First-principles data

| Compound | Symmetry | Case | Functional | Remark | Result |
|---|---|---|---|---|---|
| silicon | - | Sn_{Si}-B_{Si}, charge -1, atom: Si with 3 Si at 2.34 to 2.35 Å and 1 Sn at 2.56 Å, 2.6 Å from the defect | r²SCAN ΔSCF | such values missed their lab check; one k-point can split like atoms by about 0.3 eV; the frozen core may make Si's shifts 10 to 20% too large | ΔBE(Si 2p) vs. defect-free bulk -0.49 eV; initial-state Si 2p binding-energy shift with respect to the pristine crystal -0.43 eV; core-hole screening component of the silicon 2p XPS chemical shift vs. the defect-free crystal -0.06 eV |
| an O vacancy in a stack of amorphous HfO2 between W(110) electrodes with 6.2 more O per nm² | - | 1.4 Å from the electrode's outer plane at interface 2, at a site bonded to 1 Hf + 3 W, 8.8×10¹³ per cm² | hybrid DFT (HSE06) | one site in one model; not checked against measurements | defect formation energy at the electrode Fermi level, referenced to O2 molecules 4.67 eV; scavenging energy for moving this site's O to an interstitial site inside the electrode (negative = favourable) 5.25 eV; ΔE(O: this site → nearer interface), negative if favorable 0.68 eV |
| HfSiO4 in non-crystalline form | - | one H2O molecule, lowest-energy site in one cell, centered 2.46 Å from the nearest atom of the pristine glass, shortest contact H–O 1.72 Å | r²SCAN on r²SCAN+rVV10 geometries | not checked against measurements; a learned potential made the glass; for the intact gas, which may also react with the glass | incorporation energy relative to the isolated gas species (negative if bound) -1.55 eV |
| pseudomorphic silver on iridium (111) | - | 1 ML film | r²SCAN+rVV10 | - | workfunction 4.97 eV; nearest-neighbor distance from the first layer to substrate Ir 2.88 angstrom; net Bader charge per atom of the first layer 0.05 e; magnitude of the topmost atomic layer's Hirshfeld magnetic moment per atom (spin only) 0.00 Bohr magnetons; top-layer ε_d relative to E_F -4.38 eV |
| α-quartz SiO2 | P3221 | Sn on Si's site next to interstitial O, charge +2, spin 1, about C1 symmetry, nucleus: O with 2 Si at 1.57 to 1.65 Å, 3.43 Å from the atom with the most spin | PBEsol on HSE06 geometries | - | isotropic part of the ¹⁷O hyperfine tensor -4.11 MHz; ¹⁷O anisotropic hfi parameter (A∥ − a)/2 -2.15 MHz; ¹⁷O quadrupolar coupling constant C_Q -4.72 MHz; N↑ − N↓ in the atom's Voronoi cell 0.025 electrons |
| the gas-phase dissociative ionization e⁻ + AlMe2(CF3) → AlMe(CF3) + CH3⁺ + 2 e⁻ | - | - | r²SCAN-D4//ωB97X-D3(BJ) | not checked against measurements | reaction threshold energy from thermochemistry at 0 K 13.44 eV |
| cyclo-CCHCH(O)CHCHCH adsorbed on W(110) | - | - | rev-vdW-DF2 | - | net adsorbate charge (Bader partitioning of the electron density) -2.02 e; work-function difference between the surface with and without the adsorbate, one adsorbate per 1.14 nm² -0.66 eV; harmonic ν_max of the adsorbate 3057 cm-1 |
| gaseous AsHBr2 | - | name: dibromoarsine | ωB97X-D3(BJ) | - | zero point energy (ZPE) 0.279 eV |
| tetragonal (P42/nmc) ZrO2 with Si on 3.12% of the cation sites | - | stress-free, one quasi-random Zr31SiO64 cell | HSE06 on r²SCAN+rVV10 geometries | the same calculation in r2SCAN+rVV10 missed its lab check | E − E_Pca2_1 -12.1 meV per formula unit |
| clean Ge(100)-p(2×2) surface with asymmetric dimers | - | surface Ge atom (bonded to 3 Ge; 0.8 Å below the surface's top heavy atom; one of 4 alike) | HSE06 ΔSCF on r²SCAN+rVV10 geometries | a 3p hole stands in for the 3d one; less sure, as electrons probably drifted into a level that the hole pulls down | Ge 3d5/2 ionization potential (IP, relative to vacuum, aligned to one experimental line) 34.02 eV; Ge 3d5/2 core-level shift with respect to the substrate line 0.19 eV |
| HZO | Cmmm, orthorhombic | W_{Hf} | hybrid DFT (HSE06) | - | zero-phonon energy for hole capture at a centre of charge +1 3.04 eV; Franck–Condon shift for hole capture at charge +1 1.08 eV; ⟨ħω⟩ (h⁺ capture, initial q = +1) 79 meV; lower bound on the electron–phonon coupling strength (Huang–Rhys S) for hole capture at defect charge +1 13.6; classical activation energy for non-radiative capture of a hole by the defect with charge +1 0.89 eV; emission peak energy for radiative hole capture in charge state +1 1.96 eV |
| InGaZnO4 (R3m) containing 3.1×10²¹ cm⁻³ of Y_Zn defects (25% of Zn sites) | - | gallium and zinc occupying different crystal layers, neutral dopant superlattice, r2SCAN cell parameters of the undoped host, SOC excluded | HSE06 on r²SCAN geometries | not checked against measurements | Fermi level relative to the conduction band minimum 2.054 eV |